First-principles data

Task: estimate the HSE06-D3(BJ)//r2SCAN+rVV10 result for the reaction [C5H7O2]* + Mo(NtBu)2(NMe2)2 → NMe2* + [C5H7O2]Mo(NtBu)2(NMe2)* (Mo(NtBu)2(NMe2)2 = bis(tert-butylimido)bis(dimethylamido)molybdenum) at a full inhibitor layer of acetylacetone (enol) (bound by Hacac + OH* → C5H7O2* + H2O; 3.6 per nm²), less one molecule per cell, on non-crystalline Al2O3 with 7.2 surface OH groups per square nanometer (1.11 nm² periodic slab model) (remark: not checked against measurements; one patch of a glass that a learned potential made; the slab has a lower form).
Answer: reaction energy (from the separated reactants to the adsorbed products) 0.74 eV

Q: What does PBEsol on HSE06 geometries give for C on O's site next to interstitial H in beta-Ga2O3 in C2/m (charge 0, spin 1/2, on the O site with 3 Ga at a mean 1.91 Å, about Cs symmetry, nucleus: Ga with 4 O at 1.83 to 1.87 Å, 3.51 Å from the atom with the most spin, mean of 2 alike) (remark: this charge is never the stable one; the isotropic part lacks core polarization)?
A: The isotropic ⁶⁹Ga hyperfine coupling a is -7.77 MHz and the axial ⁶⁹Ga hyperfine coupling b (A∥ = a + 2b) is 0.32 MHz.

Task: estimate the HSE06-D3(BJ)//r2SCAN+rVV10 result for the reaction Pd* + 2 Cl* + 2 CO(g) → Pd vacancy + PdCl2(CO)2(g) at a top Pd atom (originally bonded to 4 Cl) on (110)-oriented α-PdCl2 (in-plane supercell area: 1.55 nm2) (remark: not checked against measurements).
Answer: overall reaction energy per atom removed 2.57 eV

Q: What does r2SCAN meta-GGA give for a Zn atom (neighbours O at 1.81, 1.91 and 1.94 Å; nearest metal Zn at 2.97 Å; 2.58 Å from the defect) at interstitial H (charge +1; as a hydroxyl; nearest metals Ga at 2.5 Å, Ga at 2.5 Å, Zn at 2.6 Å, In at 2.9 Å and In at 3.2 Å) in amorphous InGaZnO4 of low density (4.75 g/cm³) (remark: not checked against measurements; a learned potential made the glass; the structure isn't a minimum in HSE06; without the cell's charged background, about 0.2 eV higher per unit of positive charge; with the core hole its sign may differ)?
A: The initial-state Zn 1s binding-energy shift (relative to its element's mean in the defect-free film) is 0.68 eV and the initial-state Zn 1s binding-energy shift (relative to the same atom without the defect) is 0.87 eV.

Q: What does rev-vdW-DF2 give for BN(C(CH3)(NCH3))(CH3)* → Me-amd* + B* on Ru(10-15) (Me-amd: N,N'-dimethylacetamidinate)?
A: The B-N distance in the transition state (breaking bond) is 2.15 Å, the magnitude of the transition state's imaginary frequency (rigid slab) is 239 cm-1, the net Bader charge on the adsorbate in the transition state is -0.27 e and the zero-point correction to the forward barrier is -0.06 eV.

Task: estimate the rev-vdW-DF2//r2SCAN+rVV10 result for ZrCl4 adsorbed on amorphous SiO2 with 4.1 OH per nm² (coverage 0.69 per nm², intact) (remark: the same calculation in r2SCAN+rVV10 missed its lab check; distant slab atoms move, so it may depend on the cell's size; one small patch, and a learned potential made the glass; the surface is metastable, as it has a lower form).
Answer: adsorption energy (negative if bound) -1.00 eV

Q: What does optB88-vdW on rev-vdW-DF2 geometries give for an ordered monolayer of the alkyne C10H18 (R-C≡CH → RCC* + ½ H2, R = octyl) on clean Cu(100) (areal density 4.51 nm⁻², 2-molecule supercell) (remark: not checked against measurements)?
A: The reaction energy per molecule (from the uncoated surface and the gas, negative if favourable) is -1.79 eV.

Q: What does r2SCAN meta-GGA give for an O atom (bonded to 4 In; 3.59 Å from the defect) at an O vacancy (charge +2; the missing O was bonded to 3 In; nearest metals In at 2.6 Å, In at 2.6 Å, In at 2.7 Å, In at 3.1 Å and In at 3.5 Å) in amorphous In-Ga-Zn-O (In:Ga:Zn = 3:1:1) (remark: not checked against measurements; a learned potential made the glass; without the cell's charged background, about 0.2 eV higher per unit of positive charge; with the core hole its sign may differ)?
A: The initial-state O 1s binding-energy shift (relative to its element's mean in the defect-free film) is 0.66 eV and the initial-state O 1s binding-energy shift (relative to the same atom without the defect) is 0.13 eV.

Task: estimate the PBEsol on rescaled r2SCAN geometries (VASP) result for substitutional Pb on the Si site at the (3,1) single Shockley stacking fault on the (0001) plane in carborundum in P6_3mc (4H polytype, Zhdanov notation read towards the Si face, charge state 0) (remark: not checked against measurements).
Answer: segregation energy (on the site nearest the fault plane, negative if bound, from the bulk's hexagonal site) 0.048 eV and segregation energy (on the lowest site near the fault, negative if bound, from the bulk's hexagonal site) -0.001 eV

Task: estimate the DD-PBE0 on HSE06 geometries result for a silicon interstitial (Si(i)) in diamond cubic elemental silicon in Fd-3m (charge -1, spin 1/2, about C2v symmetry, nucleus: Si with 4 Si at 2.36 Å, 5.37 Å from the atom with the most spin, mean of 4 alike) (remark: probably depends on the cell's size; sensitive to the k-mesh; the isotropic part lacks core polarization).
Answer: isotropic ²⁹Si hyperfine coupling a -7.37 MHz and axial ²⁹Si hyperfine coupling b (A∥ = a + 2b) -0.18 MHz

Task: estimate the DD-RSH-CAM result for cerium replacing silicon (Ce(Si)) in alpha-trisilicon tetranitride (at the 6c position, 4 × N at ⟨d⟩ = 1.74 Å) (remark: less sure for a partly filled d or f shell; the carriers may be the host's own; a charge may not be stable; not checked against measurements).
Answer: transition level above valence band (+2/0) 0.82 eV and transition level below conduction band (+2/0) 6.43 eV

Q: What does HISS give for an N vacancy near the interface of Al0.25Ga0.75N strained in-plane to the GaN(0001) lattice (1.0 Å into the Al0.25Ga0.75N from interface 1, the Ga face, (0001), of GaN against Al0.25Ga0.75N, at a site bonded to 4 Ga, Fermi level at the VBM of GaN, against N2 molecules) (remark: one site in one model; not checked against measurements)?
A: The formation energy (charge +3) is -0.78 eV, the formation energy (charge +2) is 0.16 eV, the formation energy (charge +1) is 1.04 eV, the formation energy (charge 0) is 4.69 eV and the formation energy (charge -1) is 8.39 eV.

Q: What does PBE0-D3(BJ) give for the gas-phase reaction Ta(NtBu)(OMe)3 → Ta(NtBu)(OMe)2 + OMe?
A: The Ta-O distance to the leaving ligand in the reactant is 1.895 Å, the total Wiberg-Mayer bond order to the leaving ligand is 0.92, the relaxed force constant of the bond that breaks is 400 N/m, the Bader charge on the leaving ligand in the reactant is -0.62 e and the electronic dissociation energy to unrelaxed fragments is 493 kJ/mol.

Q: What does transition-state theory on r2SCAN+rVV10 give for the reaction O-H* + HfCp(NMe2)3 → O-Hf(C5H5)(NMe2)2* + HNMe2 (HfCp(NMe2)3 = (cyclopentadienyl)tris(dimethylamido)hafnium) at a full inhibitor layer of trimethoxy(propyl)silane (bound by Si(nPr)(OMe)3 + H* → SiC5H13O2* + CH4O; 2.5 per nm²), less one molecule per cell, on non-crystalline HfO2 with 6.7 surface OH groups per square nanometer (1.19 nm² periodic slab, gas held at 10 Pa) (remark: not checked against measurements; one patch of a glass that a learned potential made; with estimated vibrations)?
A: The log10 of the net rate per site in s⁻¹, ignoring competing reactions (150 °C) is -12.1, the log10 of the net rate per site in s⁻¹, ignoring competing reactions (250 °C) is -10.8 and the log10 of the net rate per site in s⁻¹, ignoring competing reactions (350 °C) is -9.9.

Task: estimate the optB88-vdW//rev-vdW-DF2 result for Al(C2H5)2* + ScBr3* -> Al(C2H5)2Br* + ScBr2* on Al/Sc-terminated Al3Sc (111) (remark: the same calculation in rev-vdW-DF2 missed its lab check).
Answer: activation barrier from the separately adsorbed reactants 1.23 eV

Q: What does r2SCAN meta-GGA give for the Σ37 (610)[001] symmetric tilt grain boundary in fcc Ir?
A: The radius of the largest interstitial hole, to the nearest nucleus is 2.36 Å.